S on O's site next to W on Hf's site in monoclinic HfO2 in P21/c (charge 0, spin 1, on the O site with 3 Hf at a mean 2.08 Å, about C1 symmetry, nucleus: Hf with 7 O at 2.04 to 2.23 Å, 3.49 Å from the atom with the most spin) was studied in HSE06 (remark: hardly checked against measurements for such a metal; the isotropic part lacks core polarization), where its hafnium-177 hyperfine interaction tensor eigenvalue closest to zero equals 5.01 MHz, its intermediate-magnitude principal value of the ¹⁷⁷Hf hyperfine tensor equals 5.50 MHz and its largest-magnitude principal value of the ¹⁷⁷Hf hyperfine tensor equals 6.06 MHz.